We ran r²SCAN+rVV10 on Ta₃SeBr₇ (P3m1) and found that its distance to the next valence band is 0.00 eV.
When Tl₂UPuSe₄ (P2/m) is calculated with r²SCAN+rVV10, the electron density of states mass is 5.7 m_e, the effective density of conduction states at 300 K is 3.4e+20 per cm³, the distance to the next conduction band of its spin is 0.07 eV, the hole mass is 6.5 m_e, the hole density of states mass is 4.2 m_e and the effective density of valence states at 300 K is 2.2e+20 per cm³.
We ran r2SCAN on Pt₄Ge₂Bi₃ (C2/m) and found that its colour CIELAB (L*) is 82, its colour CIELAB (a*) is 0.00, its colour CIELAB (b*) is 2 and its colour CIELAB (C*) is 2.
When BaPt₂GeBi (P2₁/m) is calculated with r2SCAN, the interband ε2 (3 eV) is 11 and the interband ε2 (5 eV) is 8.1.
We ran r2SCAN on TlBeBr3 (C2/m) and found that its r2SCAN gap without the coupling is 3.91 eV.
When Sn-119 Moessbauer spectrometry of MnFe₂Sn₃ (Cmmm) is calculated with r2SCAN, the mean isomer shift against CaSnO3 or SnO2 is 1.89 mm/s.
When Ca3MoN4 (Pnma) is calculated with r2SCAN, the mean Bader basin volume (Ca) is 12.2 Å³, the mean Bader basin volume (Mo) is 11.7 Å³ and the mean Bader basin volume (N) is 16.6 Å³.
When Mg₈PdAu₂ (Immm) is calculated with r2SCAN, the colour CIELAB (L*) is 83, the colour CIELAB (a*) is -2, the colour CIELAB (b*) is -5 and the colour CIELAB (C*) is 5.
We ran r²SCAN+rVV10 on Sr₂Ca₄Sb₃F₂ (I4/mmm) and found that its formation energy is -1.99 eV/atom.
When Sr₂Zn₄GaAl₃ (P4̄m2) is calculated with r2SCAN, the wavelength (dip in reflectance) is 430 nm and the reflectance (dip in reflectance) is 52 %.
When Bi₄Ti₃O₁₂ (Aea2) is calculated with r2SCAN, the density is 7.93 g/cm³. When Bi4Ti3O12 (Aea2) is measured, the density is 7.85 g/cm³ (orthorhombic).
When Na3In3RhO8 (R-3m) is calculated with HSE06, the computed least direct gap is 1.68 eV.
We ran r2SCAN on Sc11Mg9Co4 (Cmmm) and found that its nearest neighbours (Sc–Co) is 2.64 Å, its nearest neighbours (Mg–Co) is 2.72 Å and its nearest neighbours (Sc–Mg) is 3.00 Å.
When Ba2IrNbO6 (Fm-3m) is calculated with r²SCAN+SOC, the valence spin splitting is 0.00 meV, the valence spin splitting coefficient α is 0.00 eV Å, the conduction spin splitting is 0.00 meV and the conduction spin splitting coefficient α is 0.00 eV Å.
We ran r2SCAN on Mg₂HfTiN₄ (P2/m) and found that its electron density of states mass is 0.69 m_e, its effective density of conduction states at 300 K is 1.4e+19 per cm³, its distance to the next conduction band is 0.06 eV, its hole mass is 0.58 m_e, its hole density of states mass is 0.88 m_e and its effective density of valence states at 300 K is 2.1e+19 per cm³.
When Na2GaTiCl6 (P1) is calculated with r²SCAN+U+rVV10, the magnetisation is 0.047 T.
When Ta₂Ni₇ (C2/m) is calculated with r2SCAN, the absorption of a small sphere in water (400 to 700 nm) is 11 μm²/μm³ and the absorption of a small sphere in water (700 to 1350 nm) is 3.5 μm²/μm³.
When RbNbF₅ (C2/c) is calculated with r2SCAN, the site moments (Nb) is 0.47 μB.
When Ba₄(HF₂)(PF₆)₃F₄ (P1̄) is calculated with r2SCAN, the electron effective mass is 0.64 m_e.
When AgZn₂Al (R3̄m) is calculated with r2SCAN, the unscreened plasma energy of free electrons is 8.27 eV, the least unscreened plasma energy over polarisations is 7.50 eV, the lowest plasmon is 11.21 eV, the plasmonic quality −ε1/ε2 at 633 nm is 1.2, the sunlight absorbed by an opaque piece is 18 % and the daylight through a 10 nm film is 14 %.
When AgHg2InBr4 (P1) is calculated with r²SCAN+rVV10 shifted to the HSE06 gap, the refractive index at 589 nm (at 49° from b) is 2.34, the refractive index at 589 nm (at 12° from c) is 2.48 and the refractive index at 589 nm (at 27° from a) is 2.74.
We ran r2SCAN on ordered Pt₃In₀.₅Ga₀.₅ (P4/mmm) and found that its elastic constant (C11) is 294 GPa, its elastic constant (C12) is 199 GPa, its elastic constant (C13) is 192 GPa, its elastic constant (C33) is 302 GPa, its elastic constant (C44) is 87.8 GPa and its elastic constant (C66) is 88.9 GPa.
When Rb4ZrS4 (P42/nmc) is calculated with r²SCAN+rVV10 shifted to the HSE06 gap, the refractive index at long wavelengths is 1.90, the electronic permittivity is 3.62, the refractive index at 589 nm is 1.98, the birefringence at long wavelengths is 0.014, the birefringence at 589 nm is 0.017 and the Abbe number is 17.
We ran r²SCAN+rVV10 on AgSb₂TeS₃ (R3̄m) and found that its bulk modulus is 57 GPa.
When NiPt₄Cu₃ (I4/mmm) is calculated with r2SCAN, the mean Bader basin volume (Ni) is 9.9 Å³, the mean Bader basin volume (Pt) is 16.8 Å³ and the mean Bader basin volume (Cu) is 10.0 Å³.
When Rb₂NaGaF₆ (Fm3̄m) is calculated with r²SCAN shifted to the HSE06 gap, the refractive index at long wavelengths is 1.44, the electronic permittivity is 2.08, the refractive index at 589 nm is 1.45, the Abbe number is 110, the onset of direct absorption at 1 per μm is 8.98 eV and the computed onset above band gap is 0.31 eV.
We ran r²SCAN+SOC on CsTlB₂Cl₈ (R3̄) and found that its r2SCAN gap with the coupling is 4.65 eV.
When Mg8Rh2Ag (C2/m) is calculated with r2SCAN, the mean Bader basin volume (Mg) is 7.5 Å³, the mean Bader basin volume (Rh) is 48.0 Å³ and the mean Bader basin volume (Ag) is 44.9 Å³.
When MgCuAgZn (F4̄3m) is calculated with r2SCAN, the states at the Fermi level per eV per atom of its element (Cu 3d) is 0.060, the states at the Fermi level per eV per atom of its element (Ag 4d) is 0.032 and the states at the Fermi level per eV per atom of its element (Zn 3d) is 0.005.
When Tl₆I₅Br (C2/m) is calculated with r²SCAN shifted to the HSE06 gap+SOC, the computed onset above band gap is 0.10 eV, the onset of direct absorption at 10 per μm is 2.92 eV, the direct absorption at 589 nm is 0.00 per μm and the efficiency of an ideal solar cell 0.5 μm thick by direct absorption is 16.0 %.
We ran r2SCAN on Sc₃PtAuIn₃ (P6̄) and found that its colour CIELAB (L*) is 79, its colour CIELAB (a*) is 2, its colour CIELAB (b*) is 6 and its colour CIELAB (C*) is 6.
We ran r2SCAN on Ca2Ru2Ge2C (C2/m) and found that its nearest neighbours (Ru–C) is 1.85 Å, its nearest neighbours (Ru–Ge) is 2.45 Å and its nearest neighbours (Ca–C) is 2.71 Å.